| Crystal | Symmetry | System | Functional | Result |
|---|---|---|---|---|
| TiNiGe | Pnma | +1.5% biaxial strain in the (001) plane, other dimensions held | HISS | theoretical band gap 0.00 eV |
| Cs2Pb2Se4Sr | C2/m | - | HSE06 | theoretical smallest direct gap 1.734 eV |